Computed values

With DFT-HSE06, we obtain for an O vacancy near the Al₂O₃/cation-terminated In₀.₅Ga₀.₅As(001) interface (4.5 Å into the amorphous Al2O3 from interface 2, the lower cation-terminated (001) face of In0.5Ga0.5As against Al2O3, at a site bonded to 3 Al) (remark: one site in one model; one charge is only metastable; this method missed its lab check) a transition level above valence band of In0.5Ga0.5As (+1/0) of 1.97 eV, a transition level below conduction band of In0.5Ga0.5As (+1/0) of -1.45 eV, a transition level above valence band of amorphous Al2O3 (+1/0) of 4.09 eV and a transition level below conduction band of amorphous Al2O3 (+1/0) of 1.35 eV.